{"compound": "near-interface V_W in a-HfO₂/1L WS₂", "system": "3.1 Å into the 2D WS₂ monolayer from interface 2, 6 S nearest neighbours", "method": "HSE06+D3(BJ)", "remark": "one site in one model; the carrier is trapped on other atoms nearby; this method missed its lab check", "isotropic HFCC (183W) of the atom with the largest spin population, charge state -1 [MHz]": -13.3}
{"compound": "a Se vacancy with added O near the interface of amorphous Al2O3 on monolayer WSe2", "system": "1.6 Å into the monolayer WSe2 from interface 1", "method": "HSE06+D3(BJ)", "remark": "one site in one model; this method missed its lab check", "isotropic HFCC (183W) of the atom with the largest spin population, charge state -1 [MHz]": 18.1}